{"formula": "orthorhombic Mn3CoPtNi7", "sg": "Pmm2, #25", "xc": "PET-OMat-S (machine-learned potential)", "VRH shear modulus G [GPa]": 90.98, "VRH Young's modulus [GPa]": 228.0, "Poisson's ratio (Voigt–Reuss–Hill average)": 0.253, "polycrystalline P-wave velocity [km/s]": 5.289, "shear sound speed (polycrystalline) [km/s]": 3.042, "Debye temperature from elastic constants [K]": 443.3}
{"formula": "orthorhombic Hf2MoCoIr2Si3", "sg": "Amm2, #38", "xc": "MACE-MPA-0 (machine-learned potential)", "VRH shear modulus G [GPa]": 96.33, "VRH Young's modulus [GPa]": 252.1, "Poisson's ratio (Voigt–Reuss–Hill average)": 0.309, "polycrystalline P-wave velocity [km/s]": 5.328, "shear sound speed (polycrystalline) [km/s]": 2.803, "Debye temperature from elastic constants [K]": 380.5}
{"formula": "Al4B3P7", "sg": "Imm2", "case": "on the lattice of Al4B3As7", "xc": "PET-OMat-S (machine-learned potential)", "VRH shear modulus G [GPa]": 57.90, "VRH Young's modulus [GPa]": 128.4, "Poisson's ratio (Voigt–Reuss–Hill average)": 0.109, "polycrystalline P-wave velocity [km/s]": 7.718, "shear sound speed (polycrystalline) [km/s]": 5.113, "Debye temperature from elastic constants [K]": 622.7}
{"formula": "rhombohedral ScWN3", "sg": "R3c, #161", "xc": "PET-OMat-S (machine-learned potential)", "remark": "doubtful: the cell is unstable against strain in DFT", "VRH shear modulus G [GPa]": 53.25, "VRH Young's modulus [GPa]": 146.2, "elastic tensor component C11 [GPa]": 366.8, "elastic tensor component C12 [GPa]": 168.8, "elastic tensor component C13 [GPa]": 106.0, "elastic tensor component C33 [GPa]": 272.0}
{"formula": "tetragonal LaSmBiO2", "sg": "P4/mmm, #123", "xc": "MACE-MPA-0 (machine-learned potential)", "VRH shear modulus G [GPa]": 17.56, "VRH Young's modulus [GPa]": 47.37, "elastic tensor component C11 [GPa]": 97.33, "elastic tensor component C12 [GPa]": 55.64, "elastic tensor component C13 [GPa]": 24.73, "elastic tensor component C33 [GPa]": 78.20}
{"formula": "tetragonal FeIr2Al4", "sg": "I4/mmm, #139", "case": "fixed FeCo2Al4 cell", "xc": "MACE-MPA-0 (machine-learned potential)", "VRH shear modulus G [GPa]": 144.4, "VRH Young's modulus [GPa]": 376.0, "elastic tensor component C11 [GPa]": 465.2, "elastic tensor component C12 [GPa]": 240.4, "elastic tensor component C13 [GPa]": 229.1, "elastic tensor component C33 [GPa]": 526.0}
{"formula": "orthorhombic TiV2C2", "sg": "Immm, #71", "xc": "PET-MAD-S 1.6 (machine-learned potential)", "VRH shear modulus G [GPa]": 120.6, "VRH Young's modulus [GPa]": 299.9, "Poisson's ratio (Voigt–Reuss–Hill average)": 0.244, "polycrystalline P-wave velocity [km/s]": 8.258, "shear sound speed (polycrystalline) [km/s]": 4.807, "Debye temperature from elastic constants [K]": 712.6}
{"formula": "Cr8Os", "sg": "I4/mmm", "xc": "PET-OMat-S (machine-learned potential)", "VRH shear modulus G [GPa]": 117.0, "VRH Young's modulus [GPa]": 297.8, "elastic tensor component C11 [GPa]": 397.9, "elastic tensor component C12 [GPa]": 133.2, "elastic tensor component C13 [GPa]": 122.0, "elastic tensor component C33 [GPa]": 409.6}
{"formula": "trigonal Ga2AlAs2Bi", "sg": "P3m1, #156", "case": "fixed Ga2AlAs2Sb cell", "xc": "r2SCAN", "VRH shear modulus G [GPa]": 35.85, "VRH Young's modulus [GPa]": 91.62, "elastic tensor component C11 [GPa]": 121.2, "elastic tensor component C12 [GPa]": 47.20, "elastic tensor component C13 [GPa]": 33.54, "elastic tensor component C33 [GPa]": 148.3}
{"formula": "cubic BaSrHgPb", "sg": "F-43m, #216", "xc": "r2SCAN", "VRH shear modulus G [GPa]": 19.94, "VRH Young's modulus [GPa]": 48.86, "elastic tensor component C11 [GPa]": 56.89, "elastic tensor component C12 [GPa]": 15.98, "elastic tensor component C44 [GPa]": 19.61}
{"formula": "monoclinic Hf3SnO2", "sg": "C2/m, #12", "xc": "SevenNet-0 (machine-learned potential)", "VRH shear modulus G [GPa]": 44.92, "VRH Young's modulus [GPa]": 122.4, "Poisson's ratio (Voigt–Reuss–Hill average)": 0.362, "polycrystalline P-wave velocity [km/s]": 4.169, "shear sound speed (polycrystalline) [km/s]": 1.936, "Debye temperature from elastic constants [K]": 258.5}
{"formula": "trigonal ScNbN2", "sg": "P-3m1, #164", "xc": "PET-OMAD-S (machine-learned potential)", "VRH shear modulus G [GPa]": 148.3, "VRH Young's modulus [GPa]": 370.3, "highest Γ-point phonon frequency of the simulation cell [cm-1]": 661.7, "total energy with respect to the P63/mmc-ordered phase [meV per atom]": 166.0, "Poisson's ratio (Voigt–Reuss–Hill average)": 0.249, "polycrystalline P-wave velocity [km/s]": 8.304}
{"formula": "La2BiTe", "sg": "Cmme", "xc": "PET-MAD-S 1.6 (machine-learned potential)", "VRH shear modulus G [GPa]": 21.34, "VRH Young's modulus [GPa]": 55.72, "Poisson's ratio (Voigt–Reuss–Hill average)": 0.305, "polycrystalline P-wave velocity [km/s]": 3.254, "shear sound speed (polycrystalline) [km/s]": 1.723, "Debye temperature from elastic constants [K]": 174.5}
{"formula": "KVSe2", "sg": "P63/mmc", "case": "on the lattice of KNbSe2", "xc": "r2SCAN", "VRH shear modulus G [GPa]": 33.58, "VRH Young's modulus [GPa]": 80.52, "elastic tensor component C11 [GPa]": 90.48, "elastic tensor component C12 [GPa]": 27.79, "elastic tensor component C13 [GPa]": 13.58}
{"formula": "orthorhombic Ga4N3P", "sg": "Amm2, #38", "xc": "GFN1-xTB (tight binding)", "VRH shear modulus G [GPa]": 42.34, "VRH Young's modulus [GPa]": 108.4, "Poisson's ratio (Voigt–Reuss–Hill average)": 0.280, "Vickers hardness (empirical model) [GPa]": 6.393, "polycrystalline P-wave velocity [km/s]": 5.415, "shear sound speed (polycrystalline) [km/s]": 2.992}
{"formula": "tetragonal Mn4Fe3Ni", "sg": "I4/mmm, #139", "xc": "MACE-MPA-0 (machine-learned potential)", "VRH shear modulus G [GPa]": 81.36, "VRH Young's modulus [GPa]": 199.7, "elastic tensor component C11 [GPa]": 276.1, "elastic tensor component C12 [GPa]": -8.27, "elastic tensor component C13 [GPa]": 99.29, "elastic tensor component C33 [GPa]": 165.5}